transition-state theory on optB88-vdW//r2SCAN+rVV10 (no better than guessing on published processes) gives the initial uptake of MoCl5 after the inhibitor bis(dimethylamino)dimethylsilane (100 Pa; a layer with a one-molecule gap in each cell wherever it stays) on pristine Pt(111) compared to a-SiO2 with a surface OH density of 4.1 per nm² (precursor partial pressure 10 Pa) (remark: r2SCAN+rVV10 missed its lab check on sticking probabilities; first steps on ideal surfaces, not a film's selectivity; one patch of a glass that a learned potential made; the slab has a lower form; this approach missed its lab check on selectivity; uptake on Pt(111) may be too high) a log10[uptake rate on Pt(111) / uptake rate on SiO2] at 250 °C of 4.1.